* β-trisilicon tetranitride, Hᵢ-Oᵢ, charge 0, spin 1/2, about C1 symmetry, nucleus: N with 3 Si at 1.75 to 1.77 Å, 2.16 Å from the atom with the most spin: r²SCAN on HSE06 geometries (remark: this charge is never the stable one) ¹⁴N quadrupole coupling constant e²qQ/h -0.54 MHz, integrated spin magnetization in the atom's Voronoi volume 0.324 electrons
* wurtzite AlN (P63mc), vacancy of Al, charge 0, spin 3/2, about C3v symmetry, nucleus: N with 4 Al at 1.88 to 1.90 Å, 2.94 Å from the atom with the most spin, mean of 6 alike: r²SCAN on HSE06 geometries ¹⁴N quadrupole coupling constant e²qQ/h 0.09 MHz, integrated spin magnetization in the atom's Voronoi volume 0.034 electrons
* gallium(III) nitride, Ge_Ga-V_Ga, charge -1, spin 1/2, about Cs symmetry, nucleus: N with 3 Ga at 1.92 Å, with the most spin: r²SCAN on HSE06 geometries ¹⁴N quadrupole coupling constant e²qQ/h 3.55 MHz, integrated spin magnetization in the atom's Voronoi volume 0.781 electrons